Computed values

At the r²SCAN level, an O atom (bonded to 2 Ga and 1 Zn; 2.64 Å from the defect) at interstitial H (charge -1; as H on metal; nearest metals Ga at 1.6 Å, In at 2.1 Å, Zn at 2.9 Å, Zn at 3.4 Å and Zn at 3.4 Å) in amorphous In-Ga-Zn oxide (In:Ga:Zn = 1:2:1) (remark: such values missed their lab check; a learned potential made the glass; usually not the lowest form at this charge; includes a lasting rearrangement of the glass) shows a quadrupole coupling C_Q of ¹⁷O of 4.64 MHz and a field-gradient asymmetry η of 0.84.
According to r²SCAN, an O atom (bonded to 3 In and 1 Zn; 3.97 Å from the defect) at interstitial H (charge -1; as a hydroxyl; nearest metals In at 2.4 Å, In at 2.5 Å, Zn at 2.6 Å, In at 2.7 Å and In at 2.8 Å) in amorphous ternary oxide containing indium and zinc in a mole ratio of 2 to 1 (remark: such values missed their lab check; a learned potential made the glass; it may ionize in a larger cell; metals trap two of the electrons, and in HSE06 such forms are almost never as stable as charge +1; includes a lasting rearrangement of the glass; the sign means little, as η is near 1) has a quadrupole coupling C_Q of ¹⁷O of 2.65 MHz and a field-gradient asymmetry η of 0.95.
According to HSE06 on r²SCAN geometries, an O atom (bonded to 3 In and 1 Ga; 3.51 Å from the defect) at an O vacancy with one H 4.4 Å away (charge +1; as H on metal; the missing O was bonded to 1 In and 2 Ga; the metals nearest to the vacant site are Ga at 2.1 Å, Ga at 2.5 Å, In at 2.7 Å, In at 3.1 Å and Ga at 3.2 Å) in amorphous ternary oxide containing indium and gallium in a mole ratio of 2 to 1 (remark: such values missed their lab check; a learned potential made the glass) has a quadrupole coupling C_Q of ¹⁷O of 3.40 MHz.
At the r²SCAN level, an O atom (bonded to 3 Ga; 3.52 Å from the defect) at an O vacancy holding two H (charge +2; as one H on metal and a hydroxyl; the missing O was bonded to 3 Ga; nearest metals Ga at 1.9 Å, Ga at 1.9 Å, Ga at 3.1 Å, Ga at 3.8 Å and Ga at 3.9 Å) in amorphous ternary oxide containing indium and gallium in a mole ratio of 1 to 5 (remark: such values missed their lab check; a learned potential made the glass) shows a quadrupole coupling C_Q of ¹⁷O of 4.25 MHz and a field-gradient asymmetry η of 0.44.
At the LAK on r²SCAN geometries level, an O atom (bonded to 2 Ga and 1 Zn; 3.89 Å from the defect) at an O vacancy (charge +2; the missing O was bonded to 2 Ga and 1 Zn; nearest metals Zn at 2.6 Å, Zn at 3.0 Å, Ga at 3.1 Å, Ga at 3.2 Å and Ga at 3.6 Å) in amorphous ternary oxide containing gallium and zinc in a mole ratio of 2 to 1 (remark: such values missed their lab check; a learned potential made the glass) shows a quadrupole coupling C_Q of ¹⁷O of 5.40 MHz.
At the LAK on r²SCAN geometries level, an O atom (bonded to 4 In; to 3 In without the defect; 3.81 Å from the defect) at interstitial H (charge -1; as a hydroxyl; nearest metals In at 2.6 Å, In at 2.7 Å, In at 2.9 Å, In at 3.2 Å and In at 3.2 Å) in amorphous In2O3 (remark: such values missed their lab check; a learned potential made the glass; metals trap two of the electrons, and in HSE06 such forms are almost never as stable as charge +1; includes a lasting rearrangement of the glass) shows a quadrupole coupling C_Q of ¹⁷O of 1.23 MHz.
According to HSE06 on r²SCAN geometries, an O atom (bonded to 1 In and 2 Ga; 3.64 Å from the defect) at interstitial H (charge -1; as a hydroxyl; nearest metals Ga at 2.3 Å, Zn at 2.6 Å, Ga at 2.6 Å, In at 2.8 Å and Zn at 2.9 Å) in amorphous indium gallium zinc oxide with an atomic ratio of In:Ga:Zn = 1:4:1 (remark: such values missed their lab check; a learned potential made the glass; metals trap two of the electrons, and in HSE06 such forms are almost never as stable as charge +1; includes a lasting rearrangement of the glass) has a quadrupole coupling C_Q of ¹⁷O of 4.67 MHz.
According to HSE06 on r²SCAN geometries, an O atom (bonded to 4 In; 3.95 Å from the defect) at interstitial H (charge -1; as H on metal; nearest metals In at 1.9 Å, In at 2.2 Å, Ga at 2.9 Å, Zn at 2.9 Å and In at 3.1 Å) in amorphous indium gallium zinc oxide with an atomic ratio of In:Ga:Zn = 10:1:1 (remark: such values missed their lab check; a learned potential made the glass; usually not the lowest form at this charge; the sign means little, as η is near 1) has a quadrupole coupling C_Q of ¹⁷O of -1.06 MHz.
At the r²SCAN level, an O atom (bonded to 1 Ga and 2 Zn; 3.27 Å from the defect) at an O vacancy holding one H (charge -1; as H on metal; the missing O was bonded to 4 Zn; nearest metals Zn at 1.7 Å, Zn at 2.0 Å, Zn at 2.3 Å, Zn at 2.7 Å and Zn at 3.3 Å) in amorphous ternary oxide containing gallium and zinc in a mole ratio of 1 to 2 (remark: such values missed their lab check; a learned potential made the glass; it may ionize in a larger cell; metals trap two of the electrons, and in HSE06 such forms are almost never as stable as charge +1; includes a lasting rearrangement of the glass) shows a quadrupole coupling C_Q of ¹⁷O of 5.37 MHz and a field-gradient asymmetry η of 0.45.
At the HSE06 on r²SCAN geometries level, an O atom (bonded to 1 In, 1 Ga and 1 Zn at 1.84 to 2.20 Å) (the higher in coupling of 2 such) in amorphous InGaZnO$_4$ quenched at 3 K/ps (defect-free, quenched sample 6) (remark: such values missed their lab check; a learned potential made the glass) shows a quadrupole coupling C_Q of ¹⁷O of 5.57 MHz.
At the LAK on r²SCAN geometries level, an O atom (bonded to 3 In; 3.38 Å from the defect) at an O vacancy holding one H (charge -1; as H on metal; the missing O was bonded to 2 In and 2 Ga; nearest metals Ga at 1.8 Å, In at 2.3 Å, In at 2.6 Å, Ga at 3.4 Å and Ga at 3.5 Å) in amorphous ternary oxide containing indium and gallium in a mole ratio of 3 to 1 (remark: such values missed their lab check; a learned potential made the glass; the structure isn't a minimum in HSE06; it may ionize in a larger cell; metals trap two of the electrons, and in HSE06 such forms are almost never as stable as charge +1; includes a lasting rearrangement of the glass) shows a quadrupole coupling C_Q of ¹⁷O of 4.12 MHz.
At the HSE06 on r²SCAN geometries level, an O atom (neighbours Ga at 1.87 Å (which has 5 O), Ga at 2.10 Å (5 O), In at 2.14 Å (6 O), In at 2.26 Å (5 O); 2.49 Å from the defect) at an O vacancy with one H 2.3 Å away (charge -1; as H on metal; the missing O was bonded to 1 In and 3 Ga; the metals nearest to the vacant site are Ga at 1.6 Å, Ga at 1.7 Å, Ga at 2.3 Å, In at 2.7 Å and Ga at 3.3 Å) in amorphous ternary oxide containing indium and gallium in a mole ratio of 1 to 2 (remark: such values missed their lab check; a learned potential made the glass; metals trap two of the electrons, and in HSE06 such forms are almost never as stable as charge +1) shows a quadrupole coupling C_Q of ¹⁷O of -2.58 MHz and a field-gradient asymmetry η of 0.15.
According to HSE06 on r²SCAN geometries, an O atom (neighbours Ga at 1.82 Å (which has 4 O), Zn at 2.08 Å (4 O), Zn at 2.09 Å (4 O), In at 2.26 Å (4 O); 2.1 Å from the defect) at an O vacancy (charge 0; the missing O was bonded to 1 In and 2 Ga; nearest metals In at 1.6 Å, Ga at 1.7 Å, Ga at 2.2 Å, Zn at 3.4 Å and Zn at 3.5 Å) in amorphous indium gallium zinc oxide with an atomic ratio of In:Ga:Zn = 2:1:1 (remark: such values missed their lab check; a learned potential made the glass) has a quadrupole coupling C_Q of ¹⁷O of 2.55 MHz and a field-gradient asymmetry η of 0.79.
According to r²SCAN, an O atom (bonded to 3 In and 1 Zn; 2.86 Å from the defect) at interstitial H (charge -1; as a hydroxyl; nearest metals Zn at 2.5 Å, In at 2.6 Å, In at 2.6 Å, In at 2.7 Å and In at 3.1 Å) in amorphous ternary oxide containing indium and zinc in a mole ratio of 5 to 1 (remark: such values missed their lab check; a learned potential made the glass; it may ionize in a larger cell; metals trap two of the electrons, and in HSE06 such forms are almost never as stable as charge +1; includes a lasting rearrangement of the glass) has a quadrupole coupling C_Q of ¹⁷O of 3.30 MHz and a field-gradient asymmetry η of 0.60.
According to HSE06 on r²SCAN geometries, an O atom (bonded to 1 In, 2 Ga and 1 Zn; 3.52 Å from the defect) at an O vacancy holding one H (charge +1; as H on metal; the missing O was bonded to 1 In, 1 Ga and 2 Zn; nearest metals Zn at 1.8 Å, Zn at 1.9 Å, In at 2.2 Å, Ga at 2.3 Å and Zn at 3.4 Å) in amorphous indium gallium zinc oxide with an atomic ratio of In:Ga:Zn = 2:1:3 (remark: such values missed their lab check; a learned potential made the glass) has a quadrupole coupling C_Q of ¹⁷O of 2.38 MHz.
According to HSE06 on r²SCAN geometries, an O atom (bonded to 1 Ga and 3 Zn at 1.88 to 2.11 Å) in amorphous indium gallium zinc oxide with an atomic ratio of In:Ga:Zn = 1:3:6 (defect-free, quenched sample 5) (remark: such values missed their lab check; a learned potential made the glass) has a quadrupole coupling C_Q of ¹⁷O of -1.95 MHz.
According to r²SCAN, an O atom (bonded to 3 Ga; 2.39 Å from the defect) at an O vacancy (charge 0; the missing O was bonded to 4 Ga; nearest metals Ga at 1.2 Å, Ga at 1.7 Å, Ga at 2.2 Å, Ga at 2.5 Å and Ga at 3.5 Å) in amorphous Ga2O3 (remark: such values missed their lab check; a learned potential made the glass) has a quadrupole coupling C_Q of ¹⁷O of 4.14 MHz and a field-gradient asymmetry η of 0.30.
At the r²SCAN level, an O atom (bonded to 1 Ga and 2 Zn; 3.97 Å from the defect) at interstitial H (charge +1; as a hydroxyl; nearest metals Zn at 2.4 Å, Ga at 2.4 Å, Zn at 2.4 Å, Ga at 2.6 Å and Zn at 3.0 Å) in amorphous ternary oxide containing gallium and zinc in a mole ratio of 1 to 1 (remark: such values missed their lab check; a learned potential made the glass) shows a quadrupole coupling C_Q of ¹⁷O of 5.06 MHz and a field-gradient asymmetry η of 0.11.
According to r²SCAN, an O atom (bonded to 1 Ga and 3 Zn; 3.57 Å from the defect) at an O vacancy with one H 2.7 Å away (charge -1; as H on metal; the missing O was bonded to 1 In and 3 Zn; the metals nearest to the vacant site are Zn at 1.6 Å, Zn at 1.8 Å, In at 2.0 Å, Zn at 2.2 Å and Zn at 3.1 Å) in amorphous indium gallium zinc oxide with an atomic ratio of In:Ga:Zn = 5:1:6 (remark: such values missed their lab check; a learned potential made the glass; it may ionize in a larger cell; metals trap two of the electrons, and in HSE06 such forms are almost never as stable as charge +1) has a quadrupole coupling C_Q of ¹⁷O of -3.90 MHz and a field-gradient asymmetry η of 0.16.
At the r²SCAN level, an O atom (bonded to 1 In and 2 Zn; 2.95 Å from the defect) at an O vacancy holding two H (charge +2; as one H on metal and a hydroxyl; the missing O was bonded to 2 In and 2 Zn; nearest metals Zn at 1.9 Å, In at 2.4 Å, Zn at 2.7 Å, In at 2.7 Å and Zn at 3.1 Å) in amorphous ternary oxide containing indium and zinc in a mole ratio of 1 to 2 (remark: such values missed their lab check; a learned potential made the glass) shows a quadrupole coupling C_Q of ¹⁷O of 3.48 MHz and a field-gradient asymmetry η of 0.39.
According to r²SCAN, an O atom (bonded to 1 In and 3 Zn; 2.90 Å from the defect) at interstitial H (charge +1; as a hydroxyl; nearest metals Zn at 2.4 Å, Zn at 2.5 Å, Zn at 2.7 Å, In at 2.8 Å and Zn at 3.0 Å) in amorphous ternary oxide containing indium and zinc in a mole ratio of 1 to 3 (remark: such values missed their lab check; a learned potential made the glass) has a quadrupole coupling C_Q of ¹⁷O of 2.11 MHz and a field-gradient asymmetry η of 0.78.
At the r²SCAN level, an O atom (bonded to 3 Ga; 2.80 Å from the defect) at interstitial H (charge -1; as H on metal; nearest metals Ga at 1.5 Å, Ga at 2.7 Å, Ga at 2.8 Å, Ga at 3.2 Å and Zn at 3.4 Å) in amorphous Ga-Zn oxide (Ga:Zn = 5:1) (remark: such values missed their lab check; a learned potential made the glass; usually not the lowest form at this charge) shows a quadrupole coupling C_Q of ¹⁷O of 5.46 MHz and a field-gradient asymmetry η of 0.26.
At the HSE06 on r²SCAN geometries level, an O atom (bonded to 1 Ga and 2 Zn at 1.84 to 1.91 Å) in amorphous ternary oxide containing gallium and zinc in a mole ratio of 1 to 5 (defect-free, quenched sample 4) (remark: such values missed their lab check; a learned potential made the glass) shows a quadrupole coupling C_Q of ¹⁷O of 5.54 MHz.
At the LAK on r²SCAN geometries level, an O atom (bonded to 3 In and 1 Ga; 3.91 Å from the defect) at interstitial H (charge -1; as H on metal; nearest metals In at 1.7 Å, Ga at 2.4 Å, Ga at 2.9 Å, In at 2.9 Å and In at 3.2 Å) in amorphous indium gallium zinc oxide with an atomic ratio of In:Ga:Zn = 3:1:1 (remark: such values missed their lab check; a learned potential made the glass; usually not the lowest form at this charge) shows a quadrupole coupling C_Q of ¹⁷O of 1.06 MHz.
At the HSE06 on r²SCAN geometries level, an O atom (bonded to 2 In, 1 Ga and 1 Zn; 3.25 Å from the defect) at interstitial H (charge -1; as a hydroxyl; nearest metals Zn at 2.4 Å, Zn at 2.5 Å, In at 2.7 Å, In at 2.9 Å and In at 3.0 Å) in amorphous indium gallium zinc oxide with an atomic ratio of In:Ga:Zn = 2:1:2 (remark: such values missed their lab check; a learned potential made the glass; it may ionize in a larger cell; metals trap two of the electrons, and in HSE06 such forms are almost never as stable as charge +1; includes a lasting rearrangement of the glass; the sign means little, as η is near 1) shows a quadrupole coupling C_Q of ¹⁷O of 1.93 MHz.
According to r²SCAN, an O atom (bonded to 2 In and 2 Zn; 3.71 Å from the defect) at an O vacancy holding one H (charge -1; as H on metal; the missing O was bonded to 2 In, 1 Ga and 1 Zn; nearest metals Ga at 1.9 Å, Zn at 2.1 Å, In at 2.2 Å, In at 2.4 Å and In at 3.6 Å) in amorphous In-Ga-Zn oxide (In:Ga:Zn = 3:2:1) (remark: such values missed their lab check; a learned potential made the glass; it may ionize in a larger cell; metals trap two of the electrons, and in HSE06 such forms are almost never as stable as charge +1) has a quadrupole coupling C_Q of ¹⁷O of -1.72 MHz and a field-gradient asymmetry η of 0.54.
According to LAK on r²SCAN geometries, an O atom (bonded to 1 In and 2 Ga; 2.71 Å from the defect) at an O vacancy (charge 0; the missing O was bonded to 3 In and 1 Ga; nearest metals Ga at 1.6 Å, In at 2.1 Å, In at 2.6 Å, In at 2.6 Å and Ga at 3.6 Å) in amorphous ternary oxide containing indium and gallium in a mole ratio of 1 to 1 (remark: such values missed their lab check; a learned potential made the glass) has a quadrupole coupling C_Q of ¹⁷O of 4.62 MHz.
At the r²SCAN level, an O atom (bonded to 1 Ga and 2 Zn at 1.80 to 1.99 Å) in amorphous indium gallium zinc oxide with an atomic ratio of In:Ga:Zn = 1:3:2 (defect-free, quenched sample 8) (remark: such values missed their lab check; a learned potential made the glass) shows a quadrupole coupling C_Q of ¹⁷O of 3.76 MHz and a field-gradient asymmetry η of 0.67.
At the HSE06 on r²SCAN geometries level, an O atom (of a hydroxyl; neighbours Zn at 2.04 Å (which has 4 O), Zn at 2.04 Å (4 O), In at 2.26 Å (6 O); H at 0.978 Å; 0.98 Å from the defect) at interstitial H (charge -1; as a hydroxyl; nearest metals Zn at 2.6 Å, In at 2.6 Å, Ga at 2.6 Å, Zn at 2.6 Å and Ga at 2.7 Å) in amorphous indium gallium zinc oxide with an atomic ratio of In:Ga:Zn = 5:1:3 (remark: such values missed their lab check; a learned potential made the glass; it may ionize in a larger cell; metals trap two of the electrons, and in HSE06 such forms are almost never as stable as charge +1; includes a lasting rearrangement of the glass) shows a quadrupole coupling C_Q of ¹⁷O of -5.63 MHz and a field-gradient asymmetry η of 0.50.
At the HSE06 on r²SCAN geometries level, an O atom (bonded to 2 Ga and 1 Zn; 3.65 Å from the defect) at an O vacancy holding two H (charge 0; as two H on metals; the missing O was bonded to 2 In and 1 Ga; nearest metals Ga at 1.8 Å, In at 2.1 Å, In at 2.5 Å, Ga at 3.0 Å and Zn at 3.0 Å) in amorphous indium gallium zinc oxide with an atomic ratio of In:Ga:Zn = 2:3:1 (remark: such values missed their lab check; a learned potential made the glass) shows a quadrupole coupling C_Q of ¹⁷O of 3.87 MHz.
According to r²SCAN, an O atom (bonded to 2 In and 1 Zn; to 3 In and 1 Zn without the defect; 3.99 Å from the defect) at an O vacancy (charge +2; the missing O was bonded to 3 In and 1 Zn; nearest metals Zn at 1.8 Å, In at 2.5 Å, In at 2.7 Å, In at 2.7 Å and Zn at 3.0 Å) in amorphous ternary oxide containing indium and zinc in a mole ratio of 1 to 1 (remark: such values missed their lab check; a learned potential made the glass; includes a lasting rearrangement of the glass) has a quadrupole coupling C_Q of ¹⁷O of 5.18 MHz and a field-gradient asymmetry η of 0.33.